| Formula | Space group | Theory | Computed band gap [eV] |
|---|---|---|---|
| KLiCdS2 | P3m1 | HSE06 | 2.73 |